transition-state theory on optB88-vdW//r2SCAN+rVV10 predicts that MoCl5 adsorbed on 4H-SiC(0001) slab with every top-layer silicon atom terminated by one hydrogen atom (A = 0.98 nm² per cell) (remark: not checked against measurements; on the hexagonally stacked one of this polytype's two terraces) has a common logarithm of k_des in s⁻¹ for the molecularly adsorbed species leaving intact at 150 °C of 12.0 and a common logarithm of k_des in s⁻¹ for the molecularly adsorbed species leaving intact at 250 °C of 12.9.

transition-state theory on rev-vdW-DF2//r2SCAN+rVV10 predicts that bis(ethylbenzene)molybdenum adsorbed on α-cristobalite SiO2(101) with 4.9 Cl per nm² (1.63 nm² cell) (remark: not checked against measurements) has a common logarithm of k_des in s⁻¹ for the molecularly adsorbed species leaving intact at 150 °C of 12.5.

transition-state theory on r2SCAN+rVV10 predicts that tricarbonyl(trimethylenemethane)ruthenium adsorbed on a full inhibitor layer of 1,2-ethanedithiol (bound by ethanedithiol → C2H5S2* + ½ H2; 3.4 per nm²) on bare TiN(100) (1.78 nm² cell) (remark: not checked against measurements; its electronic state is in doubt; the reference layer relaxed to a lower form; with estimated vibrations) has a common logarithm of k_des in s⁻¹ for the molecularly adsorbed species leaving intact at 150 °C of 12.7.

transition-state theory on rev-vdW-DF2//r2SCAN+rVV10 gives H2 adsorbed on amorphous HfO2 with 6.7 OH/nm² after Ru(chd)(CO)3 → Ru(chd)(CO)2* + CO (A = 1.19 nm² per cell) (remark: not checked against measurements; one patch of a glass that a learned potential made) a common logarithm of k_des in s⁻¹ for the molecularly adsorbed species leaving intact at 350 °C of 13.1 and a common logarithm of k_des in s⁻¹ for the molecularly adsorbed species leaving intact at 450 °C of 13.0.

transition-state theory on optB88-vdW//r2SCAN+rVV10 predicts that MoO2Cl2 adsorbed on a full inhibitor layer of (dimethylamino)dimethyl(octyl)silane (bound by SiMe2(nOct)(NMe2) + H* → SiC10H23* + C2H7N; 2.7 per nm²), less one molecule per cell, on OH-terminated amorphous Al2O3 (7.2 OH nm⁻²) (A = 1.11 nm² per cell) (remark: not checked against measurements; it binds more strongly between the inhibitors; one patch of a glass that a learned potential made; rates may be too high at low temperature; the slab has a lower form; with estimated vibrations) has a common logarithm of k_des in s⁻¹ for the molecularly adsorbed species leaving intact at 250 °C of 11.4, a common logarithm of k_des in s⁻¹ for the molecularly adsorbed species leaving intact at 400 °C of 12.5 and a common logarithm of k_des in s⁻¹ for the molecularly adsorbed species leaving intact at 550 °C of 13.2.

transition-state theory on optB88-vdW//r2SCAN+rVV10 predicts that (cyclopentadienyl)tris(dimethylamido)hafnium adsorbed on a full inhibitor layer of butyltrihydroxysilane (bound by Si(nBu)(OH)3 → SiC4H11O3* + ½ H2; 5.4 per nm²) on clean (111) surface of copper (A = 1.48 nm² per cell) (remark: not checked against measurements; the reference layer relaxed to a lower form; with estimated vibrations) has a common logarithm of k_des in s⁻¹ for the molecularly adsorbed species leaving intact at 150 °C of 11.5 and a common logarithm of k_des in s⁻¹ for the molecularly adsorbed species leaving intact at 250 °C of 12.9.

transition-state theory on optB88-vdW//r2SCAN+rVV10 predicts that HfCl4 adsorbed on a full inhibitor layer of butanethiol (bound by BuSH → C4H9S* + ½ H2; 6.1 per nm²), less one molecule per cell, on clean (110) surface of tungsten (A = 1.48 nm² per cell) (remark: not checked against measurements; the reference layer relaxed to a lower form; with estimated vibrations) has a common logarithm of k_des in s⁻¹ for the molecularly adsorbed species leaving intact at 150 °C of 10.8, a common logarithm of k_des in s⁻¹ for the molecularly adsorbed species leaving intact at 250 °C of 11.9 and a common logarithm of k_des in s⁻¹ for the molecularly adsorbed species leaving intact at 350 °C of 12.6.

transition-state theory on optB88-vdW//r2SCAN+rVV10 predicts that Mo(CO)6 adsorbed on hydroxylated rutile SnO2(110) carrying 4.7 terminal OH per nm² and 4.7 bridging OH per nm² (A = 1.29 nm² per cell) (remark: not checked against measurements; sensitive to the slab's thickness) has a common logarithm of k_des in s⁻¹ for the molecularly adsorbed species leaving intact at 150 °C of 11.9 and a common logarithm of k_des in s⁻¹ for the molecularly adsorbed species leaving intact at 250 °C of 12.8.

transition-state theory on r2SCAN+rVV10 gives tetrakis(dimethylamido)hafnium adsorbed on Ge(100)-(2×1) with two H per dimer, one on each dimer atom (A = 1.28 nm² per cell) (remark: not checked against measurements) a common logarithm of k_des in s⁻¹ for the molecularly adsorbed species leaving intact at 150 °C of 11.8.

transition-state theory on optB88-vdW//r2SCAN+rVV10 gives Mo(CO)6 adsorbed on a full inhibitor layer of HCOOH (bound by HCOOH → CHO2* + ½ H2; 7.2 per nm²), less one molecule per cell, on clean (110) surface of molybdenum (A = 1.54 nm² per cell) (remark: not checked against measurements; with estimated vibrations) a common logarithm of k_des in s⁻¹ for the molecularly adsorbed species leaving intact at 150 °C of 8.5, a common logarithm of k_des in s⁻¹ for the molecularly adsorbed species leaving intact at 250 °C of 10.8 and a common logarithm of k_des in s⁻¹ for the molecularly adsorbed species leaving intact at 350 °C of 12.4.

transition-state theory on optB88-vdW//r2SCAN+rVV10 predicts that H2 adsorbed on Cu2O(100) with 5.6 bridging OH per nm² (a model of copper's native oxide), carrying the product of Mo(C6H6)2 → C12H11Mo* + H* (by C-H scission) (A = 1.43 nm² per cell) (remark: not checked against measurements; the precursor's own reaction is doubtful) has a common logarithm of k_des in s⁻¹ for the molecularly adsorbed species leaving intact at 150 °C of 12.8, a common logarithm of k_des in s⁻¹ for the molecularly adsorbed species leaving intact at 250 °C of 12.9, a common logarithm of k_des in s⁻¹ for the molecularly adsorbed species leaving intact at 350 °C of 12.9 and a common logarithm of k_des in s⁻¹ for the molecularly adsorbed species leaving intact at 450 °C of 12.9.

transition-state theory on r2SCAN+rVV10 gives dicobalt hexacarbonyl tert-butylacetylene adsorbed on a full inhibitor layer of butanethiol (bound by BuSH → C4H9S* + ½ H2; 5.7 per nm²) on bare Ru(0001) (1.57 nm² cell) (remark: not checked against measurements; with estimated vibrations) a common logarithm of k_des in s⁻¹ for the molecularly adsorbed species leaving intact at 150 °C of 12.2.

transition-state theory on rev-vdW-DF2//r2SCAN+rVV10 gives H2 adsorbed on a full inhibitor layer of 3-hexyne (bound by hexyne → C6H9* + ½ H2; 3.0 per nm²) on bare Pt(111) (1.67 nm² cell) (remark: r2SCAN+rVV10 missed its lab check on layers' densities and losses) a common logarithm of k_des in s⁻¹ for the molecularly adsorbed species leaving intact at 150 °C of 12.3, a common logarithm of k_des in s⁻¹ for the molecularly adsorbed species leaving intact at 250 °C of 12.3, a common logarithm of k_des in s⁻¹ for the molecularly adsorbed species leaving intact at 350 °C of 12.3 and a common logarithm of k_des in s⁻¹ for the molecularly adsorbed species leaving intact at 450 °C of 12.2.

transition-state theory on HSE06-D3(BJ)//r2SCAN+rVV10 gives HfCl4 adsorbed on a full inhibitor layer of octylphosphonic acid (bound by OctPO3H2 + NH2* → PC8H18O3* + NH3; 4.3 per nm²), less one molecule per cell, on amorphous Si3N4 with surface densities of 4.3 NH2 and 4.3 NH per nm² (A = 1.16 nm² per cell) (remark: not checked against measurements; one patch of a glass that a learned potential made; the reference layer relaxed to a lower form; the slab has a lower form; with estimated vibrations) a common logarithm of k_des in s⁻¹ for the molecularly adsorbed species leaving intact at 150 °C of 12.8.

transition-state theory on HSE06-D3(BJ)//r2SCAN+rVV10 gives H2 adsorbed on amorphous MoO3 with 4.1 OH per nm² (a model of molybdenum's native oxide), carrying the product of O-H* + MoF6 → O-MoF5* + HF (1.46 nm² cell) (remark: not checked against measurements; one patch of a glass that a learned potential made; the precursor's own reaction is doubtful) a common logarithm of k_des in s⁻¹ for the molecularly adsorbed species leaving intact at 150 °C of 12.6, a common logarithm of k_des in s⁻¹ for the molecularly adsorbed species leaving intact at 250 °C of 12.6, a common logarithm of k_des in s⁻¹ for the molecularly adsorbed species leaving intact at 350 °C of 12.5 and a common logarithm of k_des in s⁻¹ for the molecularly adsorbed species leaving intact at 450 °C of 12.5.

transition-state theory on rev-vdW-DF2//r2SCAN+rVV10 gives tetrakis(dimethylamido)hafnium adsorbed on a full inhibitor layer of 3-hexyne (bound by hexyne → C6H9* + H*; 2.6 per nm²), less one molecule per cell, on bare C54-phase TiSi2(001) (A = 1.57 nm² per cell) (remark: not checked against measurements; the slab has a lower form; with estimated vibrations) a common logarithm of k_des in s⁻¹ for the molecularly adsorbed species leaving intact at 150 °C of 4.0, a common logarithm of k_des in s⁻¹ for the molecularly adsorbed species leaving intact at 250 °C of 7.9 and a common logarithm of k_des in s⁻¹ for the molecularly adsorbed species leaving intact at 350 °C of 10.5.

transition-state theory on optB88-vdW//r2SCAN+rVV10 predicts that bis(cyclopentadienyl)cobalt adsorbed on a full inhibitor layer of butanethiol (bound by BuSH → C4H9S* + ½ H2; 6.1 per nm²) on clean (0001) surface of cobalt (A = 1.47 nm² per cell) (remark: not checked against measurements; its electronic state is in doubt; with estimated vibrations) has a common logarithm of k_des in s⁻¹ for the molecularly adsorbed species leaving intact at 150 °C of 12.1 and a common logarithm of k_des in s⁻¹ for the molecularly adsorbed species leaving intact at 250 °C of 13.0.

transition-state theory on ωB97M-V//r2SCAN+rVV10 predicts that HfCl4 adsorbed on a full inhibitor layer of acetylacetone (enol) (bound by Hacac + OH* → C5H7O2* + H2O; 3.0 per nm²), less one molecule per cell, on hydroxylated m-ZrO2(-111) with 4.5 bridging OH/nm² (A = 1.33 nm² per cell) (remark: not checked against measurements; the reference layer relaxed to a lower form; with estimated vibrations) has a common logarithm of k_des in s⁻¹ for the molecularly adsorbed species leaving intact at 150 °C of -7.8, a common logarithm of k_des in s⁻¹ for the molecularly adsorbed species leaving intact at 250 °C of -2.7 and a common logarithm of k_des in s⁻¹ for the molecularly adsorbed species leaving intact at 350 °C of 0.8.

transition-state theory on HSE06-D3(BJ)//r2SCAN+rVV10 predicts that tetrakis(dimethylamido)hafnium adsorbed on a full inhibitor layer of butanethiol (bound by BuSH + NH2* → C4H9S* + NH3; 3.4 per nm²) on (NH2 + H)/Si(100)-(2×1) (1 NH2 and 1 H per dimer, all NH2 on the same side of the row) (A = 1.18 nm² per cell) (remark: not checked against measurements; with estimated vibrations) has a common logarithm of k_des in s⁻¹ for the molecularly adsorbed species leaving intact at 150 °C of 12.2.

transition-state theory on rev-vdW-DF2//r2SCAN+rVV10 predicts that H2O adsorbed on a full inhibitor layer of trimethoxy(propyl)silane (bound by Si(nPr)(OMe)3 + H* → SiC5H13O2* + CH4O; 2.0 per nm²) on amorphous WO3 surface bearing 4.1 OH groups per square nanometer, a model of the native oxide on W metal (A = 1.46 nm² per cell) (remark: r2SCAN+rVV10 missed its lab check on layers' densities and losses; one patch of a glass that a learned potential made) has a common logarithm of k_des in s⁻¹ for the molecularly adsorbed species leaving intact at 150 °C of 12.7.

transition-state theory on rev-vdW-DF2//r2SCAN+rVV10 gives H2 adsorbed on AlN(0001), with NH2 on three in four of the top Al atoms and NH3 on the rest, carrying the product of N-H* + MoOF4 → N-MoOF3* + HF (1.00 nm² cell) (remark: not checked against measurements; the polar slab has an unscreened field; the precursor's own reaction is doubtful; the reference surface relaxed to a lower form) a common logarithm of k_des in s⁻¹ for the molecularly adsorbed species leaving intact at 450 °C of 13.1.

transition-state theory on optB88-vdW//r2SCAN+rVV10 gives HfCl4 adsorbed on a full inhibitor layer of acetic acid (bound by AcOH → C2H3O2* + ½ H2; 5.2 per nm²) on pristine cubic TaN(100), distorted (A = 1.54 nm² per cell) (remark: not checked against measurements; its electronic state is in doubt; the ideal slab's distortion is peculiar to this cell; with estimated vibrations) a common logarithm of k_des in s⁻¹ for the molecularly adsorbed species leaving intact at 150 °C of 12.5.

transition-state theory on rev-vdW-DF2//r2SCAN+rVV10 gives H2 adsorbed on amorphous Ta2O5 with 4.7 OH/nm² after Ru(chd)(CO)3 → Ru(chd)(CO)2* + CO (A = 1.27 nm² per cell) (remark: not checked against measurements; one patch of a glass that a learned potential made; the precursor's own reaction is doubtful; the slab has a lower form) a common logarithm of k_des in s⁻¹ for the molecularly adsorbed species leaving intact at 150 °C of 12.8, a common logarithm of k_des in s⁻¹ for the molecularly adsorbed species leaving intact at 250 °C of 12.8, a common logarithm of k_des in s⁻¹ for the molecularly adsorbed species leaving intact at 350 °C of 12.7 and a common logarithm of k_des in s⁻¹ for the molecularly adsorbed species leaving intact at 450 °C of 12.7.